DFT results

orthorhombic Li7B18Cl [Amm2] was studied in r2SCAN, where its electron density of states mass equals 0.41 m_e, its effective density of conduction states at 300 K equals 6.6e+18 per cm³, its distance to the next conduction band equals 0.67 eV, its hole mass equals 0.35 m_e, its hole density of states mass equals 0.44 m_e and its effective density of valence states at 300 K equals 7.4e+18 per cm³.
Within r2SCAN+rVV10, BiHgInS4 [Imma] is found to have an electron density of states mass of 0.34 m_e, an effective density of conduction states at 300 K of 5e+18 per cm³, a distance to the next conduction band of 0.09 eV, a hole mass of 1.5 m_e, a hole density of states mass of 4.8 m_e and an effective density of valence states at 300 K of 2.7e+20 per cm³.
Within r2SCAN, inverse spinel MgGa2O4 [Imma] is found to have an electron density of states mass of 0.29 m_e, an effective density of conduction states at 300 K of 3.8e+18 per cm³, a distance to the next conduction band of 2.60 eV, a hole mass of 1.8 m_e, a hole density of states mass of 4.8 m_e and an effective density of valence states at 300 K of 2.6e+20 per cm³.
Within r2SCAN, monoclinic Ca4CeN4 [C2/m] is found to have an electron density of states mass of 0.51 m_e, an effective density of conduction states at 300 K of 9e+18 per cm³, a distance to the next conduction band of 0.95 eV, a hole mass of 1.6 m_e, a hole density of states mass of 2.3 m_e and an effective density of valence states at 300 K of 8.5e+19 per cm³.
Within r2SCAN+rVV10, C7H5CuN3O2 [Pnma] is found to have an electron density of states mass of 9.2 m_e, an effective density of conduction states at 300 K of 7e+20 per cm³, a distance to the next conduction band of its spin of 0.00 eV, a distance to the conduction bottom of the other spin of 1.62 eV, a hole mass of 10 m_e and a hole density of states mass of 4.2 m_e.
RbTlSrCl6 [P-31c] was studied in r2SCAN+rVV10, where its electron density of states mass equals 1.6 m_e, its effective density of conduction states at 300 K equals 5.1e+19 per cm³, its distance to the next conduction band equals 0.00 eV, its hole mass equals 17 m_e, its hole density of states mass equals 21 m_e and its effective density of valence states at 300 K equals 2.3e+21 per cm³.
rhombohedral Nd2(C3H2O6)3·6H2O [R32] was studied in r2SCAN+rVV10, where its electron density of states mass equals 24 m_e, its effective density of conduction states at 300 K equals 2.9e+21 per cm³, its distance to the next conduction band equals 0.00 eV, its hole mass equals 3.8 m_e, its hole density of states mass equals 5.4 m_e and its effective density of valence states at 300 K equals 3.1e+20 per cm³.
Within r2SCAN+rVV10, monoclinic Hg3Se2Br2 [C2/m] is found to have an electron density of states mass of 0.26 m_e, an effective density of conduction states at 300 K of 3.4e+18 per cm³, a distance to the next conduction band of 0.53 eV, a hole mass of 1.1 m_e, a hole density of states mass of 1.4 m_e and an effective density of valence states at 300 K of 4e+19 per cm³.
Within r2SCAN+rVV10, monoclinic Rb3Sm2ErTe6 [C2/m] is found to have an electron density of states mass of 1.3 m_e, an effective density of conduction states at 300 K of 3.9e+19 per cm³, a distance to the next conduction band of 0.21 eV, a hole mass of 0.53 m_e, a hole density of states mass of 1.0 m_e and an effective density of valence states at 300 K of 2.7e+19 per cm³.
Within r2SCAN, rhombohedral Li2MnNpO6 [R3] is found to have an electron density of states mass of 2.8 m_e, an effective density of conduction states at 300 K of 1.2e+20 per cm³, a distance to the next conduction band of its spin of 0.31 eV, a distance to the conduction bottom of the other spin of 0.50 eV, a hole density of states mass of 15 m_e and an effective density of valence states at 300 K of 1.5e+21 per cm³.
CsCr(SeO4)2 [P-3] was studied in r2SCAN, where its electron density of states mass equals 9.6 m_e, its effective density of conduction states at 300 K equals 7.4e+20 per cm³, its distance to the next conduction band of its spin equals 0.01 eV, its hole mass equals 17 m_e, its hole density of states mass equals 13 m_e and its effective density of valence states at 300 K equals 1.1e+21 per cm³.
RbCuH2 [Fddd] was studied in r2SCAN, where its electron density of states mass equals 0.74 m_e, its effective density of conduction states at 300 K equals 1.6e+19 per cm³, its distance to the next conduction band equals 0.84 eV, its hole mass equals 1.3 m_e, its hole density of states mass equals 3.2 m_e and its effective density of valence states at 300 K equals 1.4e+20 per cm³.